- VCrB4 [Immm]: r²SCAN incompressibility 234 GPa
- C₉H₁₂OS₅ [P1̄, triclinic]: r2SCAN+rVV10 average electron effective mass 3.40 m_e